## Sr2Au2PAs [P-6m2], neutral Au-on-As antisite, 24-atom cell
r²SCAN results
mean outward shift of the defect site's first shell of neighbours: 0.134 Å
largest shift of a host atom: 0.134 Å

## Hf₆MnSn₂ [P6̄2m], neutral Sn vacancy, 27-atom supercell
r²SCAN results
mean outward shift of the defect site's first shell of neighbours: -0.061 Å
largest shift of a host atom: 0.124 Å

## SnPt3S3Se5 [Pm], neutral Sn-on-Pt antisite (next to 3 S and 3 Se), 24-atom cell
r2SCAN+D3(BJ) results
mean outward shift of the defect site's first shell of neighbours: 0.157 Å
largest shift of a host atom: 0.178 Å

## Mg₂Y₂Cu [C2/c], neutral Y vacancy, 30-atom supercell
r²SCAN results
mean outward shift of the defect site's first shell of neighbours: -0.037 Å
largest shift of a host atom: 0.356 Å

## hexagonal zinc indium sulfide [P6₃mc], neutral In vacancy (4-fold site), 42-atom supercell
rev-vdW-DF2 results
mean outward shift of the defect site's first shell of neighbours: -0.342 Å
largest shift of a host atom: 0.406 Å

## La6GeP2Te3 [P-1], neutral Te-on-P antisite, 36-atom cell
r²SCAN results
mean outward shift of the defect site's first shell of neighbours: 0.179 Å
largest shift of a host atom: 0.202 Å

## Ru₂CoPtAl₄ [Cmmm], neutral Pt-on-Ru antisite defect, 32-atom supercell
r²SCAN results
mean outward shift of the defect site's first shell of neighbours: 0.021 Å
largest shift of a host atom: 0.064 Å

## YAgSSe [Cmm2], neutral Y vacancy (next to 4 S and 2 Se), 32-atom supercell
r²SCAN results
mean outward shift of the defect site's first shell of neighbours: 0.102 Å
largest shift of a host atom: 0.292 Å

## CaAlF₆ [Fm3̄m], neutral Ca-on-Al antisite defect, 32-atom supercell
r²SCAN results
mean outward shift of the defect site's first shell of neighbours: 0.242 Å
largest shift of a host atom: 0.242 Å

## Y₆In₂CO [Fm3̄m], neutral In-on-Y antisite defect, 30-atom supercell
r²SCAN results
mean outward shift of the defect site's first shell of neighbours: 0.190 Å
largest shift of a host atom: 0.413 Å

## RuIn₂BiO₈ [Cmmm], neutral O vacancy (next to 1 Bi, 1 In and 1 Ru), 24-atom supercell
r²SCAN results
mean outward shift of the defect site's first shell of neighbours: 0.123 Å
largest shift of a host atom: 0.406 Å

## Zr₂Sn₃S₃Se₇ [Cm], neutral S vacancy (next to 1 Sn and 2 Zr), 30-atom supercell
r2SCAN+D3(BJ) results
mean outward shift of the defect site's first shell of neighbours: 0.348 Å
largest shift of a host atom: 0.434 Å

## ordered AgSn₀.₅Si₀.₅Te₂ [Fmm2], neutral Ag-on-Sn antisite defect, 32-atom supercell
r²SCAN results
mean outward shift of the defect site's first shell of neighbours: 0.013 Å
largest shift of a host atom: 0.288 Å

## Sr₄HfO₆ [R3̄c], neutral Sr vacancy (8-fold site), 44-atom supercell
r²SCAN results
mean outward shift of the defect site's first shell of neighbours: 0.191 Å
largest shift of a host atom: 0.448 Å

## ordered Zn₂Sn₀.₅Ge₀.₅O₄ [C2/m], neutral O vacancy (next to 1 Ge and 3 Zn), 28-atom supercell
r²SCAN results
mean outward shift of the defect site's first shell of neighbours: 0.119 Å
largest shift of a host atom: 0.381 Å

## parkerite-type Ni₃Bi₂Se₂, neutral Bi vacancy (site 1 of 2), 28-atom supercell
r²SCAN results
mean outward shift of the defect site's first shell of neighbours: 0.315 Å
largest shift of a host atom: 0.617 Å

## InGa6As3Sb4 [Imm2], neutral Ga vacancy (site 4 of 6), 28-atom cell
r²SCAN results
mean outward shift of the defect site's first shell of neighbours: -0.080 Å
largest shift of a host atom: 0.176 Å

## Au₃Ag₁₂In [P4/mmm], neutral In-on-Ag antisite defect (site 4 of 5), 32-atom supercell
r²SCAN results
mean outward shift of the defect site's first shell of neighbours: 0.021 Å
largest shift of a host atom: 0.050 Å

## ordered SnSSe₀.₇₅Te₀.₂₅ [Pm], neutral S vacancy (site 3 of 4), 24-atom supercell
r2SCAN+D3(BJ) results
mean outward shift of the defect site's first shell of neighbours: 0.066 Å
largest shift of a host atom: 0.581 Å

## Ba₂La₄As₃N₂ [I4/mmm], neutral As vacancy (8-fold site), 33-atom supercell
r²SCAN results
mean outward shift of the defect site's first shell of neighbours: 0.047 Å
largest shift of a host atom: 0.072 Å

## CsRbHOCl [Cm], neutral H vacancy, 30-atom supercell
r²SCAN results
mean outward shift of the defect site's first shell of neighbours: 0.242 Å
largest shift of a host atom: 0.247 Å

## La₂Ni₃AgSi₄ [P4̄m2], neutral Si vacancy (site 2 of 3), 30-atom supercell
r²SCAN results
mean outward shift of the defect site's first shell of neighbours: 0.055 Å
largest shift of a host atom: 0.126 Å

## Ba₂Au₃Zn₄Al [P4̄m2], neutral Zn vacancy (site 2 of 3), 40-atom supercell
r²SCAN results
mean outward shift of the defect site's first shell of neighbours: 0.074 Å
largest shift of a host atom: 0.118 Å

## Sc2Fe3Ir [R-3m], neutral Sc vacancy, 24-atom cell
r²SCAN results
mean outward shift of the defect site's first shell of neighbours: -0.015 Å
largest shift of a host atom: 0.186 Å